DFT results

optB88-vdW//rev-vdW-DF2 run on reaction SiCl* → Cl* + Si* on Si-terminated tetragonal MoSi2(112) precovered with 4.8 Si per nm², 1.24 nm² cell (remark: the same calculation in rev-vdW-DF2 missed its lab check on clean surfaces' barriers; the barrier may be far too high, as the path may not begin at the reactant's lowest pose; the surface itself rearranges; a lower path, on which other bonds change too, may exist; the clean surface's value is doubtful) finished: ΔE_TS relative to the clean surface (gas-phase reference for both) = 0.26 eV
r2SCAN meta-GGA run on tetragonal rutile SnO2, Mg_Sn, charge -2 finished: on-site spring constant k_min of magnesium in the most compliant direction = 8.0 eV/Å², on-site IFC of Mg (intermediate axis) = 9.3 eV/Å², maximum principal value of the onsite force-constant tensor Φ_ii of the magnesium atom = 12.9 eV/Å²
ωB97M(2)//PBE0-D3(BJ) run on gas-phase reaction NbHCl4 → NbCl3 + HCl (remark: not checked against measurements) finished: ΔrH(298 K) = 159.4 kJ mol⁻¹
r²SCAN+rVV10 run on WF6 adsorbed on hydroxylated α-cristobalite SiO2(101) with 4.9 single Si–OH groups per nm², coverage 0.61 per nm², intact finished: surface distortion energy = 0.01 eV, adsorbate contribution to the deformation energy = 0.00 eV, adsorbate-surface interaction energy E_int at the adsorbed geometry = -0.39 eV, non-local van der Waals contribution to the adsorption energy = -0.24 eV
rev-vdW-DF2 run on bilayer α-In2Se3 (tetrahedral sides facing each other) sliding from AcBbA BcCaB to AcBbA CaAbC stacking, at +2% biaxial strain, sites lettered from the bottom, anions in capitals (remark: the same calculation in r2SCAN+rVV10 missed its lab check; a layer's own planes slip at some shifts, so it may keep its form only by symmetry; sensitive to the choice of valence shells) finished: domain wall (DW) width (shear type, Frenkel-Kontorova estimate) = 3.16 nm
HISS + one-dimensional multiphonon theory with HSE06 coupling run on GaAs, (V_As–Si_Ga) defect complex, net spin 1 μB at charge +1 and 0 μB at charge 0 (remark: one charge is never the lowest (negative U); from an extrapolated curve; near or past the s-wave limit, so it only shows fast capture; such values missed their lab check badly, and real capture can be far faster) finished: hole capture cross section by direct multiphonon emission at 300 K for the defect in charge state 0 = 2.4e-14 cm²
r²SCAN ΔSCF run on amorphous indium gallium zinc oxide with an atomic ratio of In:Ga:Zn = 1:2:1, metal with a share of the trapped electrons at interstitial H (charge -1; with two electrons trapped on metals) (remark: not checked against measurements; a learned potential made the glass; without the cell's charged background, about 0.2 eV higher per unit of positive charge; some sites may ionize in a larger cell; most sites include a lasting rearrangement of the glass; most sites are probably less stable than at charge +1) finished: mean shift in In 3d core-electron binding energy (ΔCEBE) across the 5 sites whose first coordination shell is 3 O, measured from the In average in the defect-free film = -0.27 eV, mean shift in In 3d core-electron binding energy (ΔCEBE) across the 7 sites whose first coordination shell is 4 O, measured from the In average in the defect-free film = -0.50 eV
DFT (PBEsol) run on rutile TiO2 with 1 Sn for Ti in 16 formula units, stress-free, space group Cm, the ideal rutile cell's axes a ≤ b (remark: the same calculation in PBEsol on the r2SCAN+rVV10 structure missed its lab check) finished: ion-clamped dielectric constant in the a direction = 7.00, b-axis optical permittivity = 6.99, optical-frequency dielectric constant for E ∥ c = 8.40
r²SCAN+rVV10 run on InMe3 adsorbed on β-Si3N4(0001) with 6.0 F and 6.0 NH per nm², coverage 0.67 per nm², intact finished: surface distortion energy = 0.02 eV, adsorbate contribution to the deformation energy = 0.01 eV, adsorbate-surface interaction energy E_int at the adsorbed geometry = -0.62 eV, non-local van der Waals contribution to the adsorption energy = -0.32 eV
scalar-relativistic LDA run on free pair of neutral phosphorus and zirconium atoms, lowest electronic state found, head-on collision, by centre-of-mass energy (remark: not checked against measurements) finished: closest-approach distance at 1000 eV = 0.524 Å, closest-approach distance at 3000 eV = 0.3511 Å
transition-state theory on rev-vdW-DF2//r²SCAN+rVV10 run on pristine W(110), reaction HfCp(NMe2)3 → C11H22HfN3* + H* (by C-H scission; HfCp(NMe2)3 = (cyclopentadienyl)tris(dimethylamido)hafnium) at a full inhibitor layer of trimethoxy(propyl)silane (bound by Si(nPr)(OMe)3 → SiC5H13O2* + CH2O* + ½ H2; 2.0 per nm²), less one molecule per cell,, 1.48 nm² cell, gas at 10 Pa (remark: not checked against measurements; the reference layer relaxed to a lower form; with estimated vibrations) finished: Arrhenius activation energy E_a with the adsorbed state as initial state, T = 250 °C = 0.56 eV, log10 of the rate constant from the adsorbed state in s⁻¹ at 250 °C = 7.7, log10 of the rate constant of the reverse reaction in s⁻¹ at 250 °C = 2.7, log10 of the probability of reaction per gas-surface collision at 250 °C = -0.7
r2SCAN meta-GGA run on hexagonal Be in P63/mmc, (0001) I1 intrinsic stacking fault (remark: rough) finished: excess volume per unit fault area, ΔV/A = 0.02 Å
HSE06 ΔSCF on r²SCAN+rVV10 geometries run on Si(100)-(2×1) with every dimer capped by one OH and one H, the OH groups aligned on one side of the row, Cl atom (in Cl2HSi; bonded to Si; one of 2 alike) of reacted SiHCl3 (split into Cl2H2OSi (with OH from the slab, with no bond to the surface) and Cl (on Si)), coverage 0.85 per nm² (remark: not checked against measurements; other products may be lower) finished: Cl 2p3/2 binding energy minus that of Cl bonded to Si in gaseous SiHCl3 = -1.95 eV
HSE06 (partly with r²SCAN force constants) + T-matrix and Boltzmann transport run on 3C-SiC in F-43m, Al_Si, charge -1, no free-carrier scattering, 1e20 defects/cm³ (remark: the same calculation in r2SCAN missed its lab check on dopants that give free carriers; the defect's scattering is probably a little low) finished: average phonon-defect scattering rate at 2 THz due to force-constant changes only = 0.012 ns⁻¹, average phonon-defect scattering rate at 3 THz due to force-constant changes only = 0.060 ns⁻¹, average phonon-defect scattering rate at 4 THz due to force-constant changes only = 0.22 ns⁻¹, average phonon-defect scattering rate at 6 THz due to force-constant changes only = 2.1 ns⁻¹, average phonon-defect scattering rate at 8 THz due to force-constant changes only = 17 ns⁻¹, average phonon-defect scattering rate at 12 THz due to force-constant changes only = 23 ns⁻¹
r2SCAN meta-GGA run on amorphous InGaZnO4 of low density (4.75 g/cm³), In atom (with a share of the trapped electrons; neighbours O at 2.04, 2.10 and 2.10 Å; nearest metal Zn at 2.79 Å; 1.73 Å from the defect) at an O vacancy (charge 0; the missing O was bonded to 2 In and 1 Ga; nearest metals In at 1.7 Å, Ga at 1.7 Å, In at 1.8 Å, Zn at 3.4 Å and In at 3.8 Å) (remark: a learned potential made the glass) finished: increase in s-electron count within the atomic sphere relative to the same atom without the defect = 0.07
r²SCAN+rVV10//rev-vdW-DF2 run on reaction chain-C6* → 2 CCC* on Al/Co-terminated CoAl(110), chain-C6: a chain of bare carbon atoms (remark: not checked against measurements; the energy of spin polarization is rev-vdW-DF2's; the program warned about an electronic state; the slab's lower magnetic state isn't used) finished: ΔE_r (each adsorbed species calculated separately) = -0.16 eV